Calculated properties

| compound | system | functional | remark | initial-state Zn 1s binding-energy shift (relative to its element's mean in the defect-free film) [eV] | initial-state Zn 1s binding-energy shift (relative to the same atom without the defect) [eV] |
|---|---|---|---|---|---|
| glassy InGaZnO4 | Zn atom (bonded to 4 O; 2.48 Å from the defect) at interstitial H (charge +1; as a hydroxyl; nearest metals Ga at 2.4 Å, Zn at 2.5 Å, In at 2.7 Å, Ga at 2.8 Å and In at 3.1 Å) | r2SCAN | not checked against measurements; a learned potential made the glass; without the cell's charged background, about 0.2 eV higher per unit of positive charge; with the core hole its sign may differ | 0.07 | 0.17 |